Calculations on cubic SnHfO3 (Pm-3m) (at a pressure of 3 GPa) with DFT-PBEsol yield a calculated VBM–CBM gap of 1.7 eV.

With HSE06@PBE, we obtain for monoclinic BeHg3Zn2Te6 (Cm) a calculated VBM–CBM gap of 0.9 eV.